A B-site vacancy (V_B) in h-BN [P6_3/mmc] (at the measured lattice, charge -1, spin 1, about D3h symmetry, nucleus: B with 3 N at 1.44 to 1.45 Å, 3.77 Å from the atom with the most spin, mean of 6 alike) was studied in DD-PBE0 on HSE06 geometries, where its ¹¹B isotropic HFCC equals 2.39 MHz, its A_dip(¹¹B) (A∥ = A_iso + 2A_dip) equals 0.45 MHz, its boron-11 quadrupole coupling constant (QCC) equals 3.72 MHz and its Voronoi spin population of the atom equals 0.003 electrons.

Within HSE06, B on Si's site in 3C-SiC [F-43m] (3C polytype, charge 0, spin 1/2, about C3v symmetry, nucleus: B with 3 C at 1.65 to 1.66 Å, part of the defect, 2.42 Å from the atom with the most spin) (remark: in a test radical the isotropic part was over 25% off the all-electron value) is found to have a ¹¹B isotropic HFCC of -2.14 MHz and an A_dip(¹¹B) (A∥ = A_iso + 2A_dip) of 2.19 MHz.